Computed values

DFT-r2SCAN run on InGaZnO4 (amorphous, quench rate = 270 K/ps), In atom (bonded to 5 O; 3.71 Å from the defect) at interstitial H (charge +1; as a hydroxyl; nearest metals Ga at 2.5 Å, In at 2.7 Å, Zn at 3.0 Å, In at 3.2 Å and Ga at 3.6 Å) (remark: such values missed their lab check, which had only other elements; a learned potential made the glass) finished: C_Q(¹¹⁵In) = -169 MHz, EFG asymmetry parameter η = 0.84